First-principles data

1. MgTa2N4 (Cmcm): G0W0 with spin-orbit coupling calculated band gap 1.25 eV
2. Ti4Rh3 (R-3), neutral Rh vacancy: r2SCAN total magnetic moment change ΔM upon vacancy formation 0.00 μ_B
3. monoclinic Ta2Te3 (C2/m): r2SCAN+D4 theoretical density 9.22 g/cm^3, E_hull (compound itself excluded from the hull) -22 meV per atom, density of states at the Fermi energy 0.32 per eV per atom
4. tetragonal MgGa2SnAs4 (I-42m): HSE06 calculated band gap 1.17 eV
5. rhombohedral ordered Hf0.5Zr0.5N (R-3m): r2SCAN shear modulus μ 161 GPa, modulus of elasticity in tension 404 GPa
6. orthorhombic SrZnGe2 (Cmcm), (110)-oriented surface: r2SCAN E_vac − EF 2.83 eV
7. orthorhombic Sc3Co2Si3 (Cmcm), (010)-oriented surface: BEEF-vdW, on RPBE's structures O adsorption energy (BEEF-vdW) -1.98 eV, N adsorption energy (BEEF-vdW) -0.99 eV, ΔE_N* − ΔE_O* from BEEF-vdW 0.99 eV
8. Hf6C5N (C2/m), (131) surface: r2SCAN E_vac − EF 3.54 eV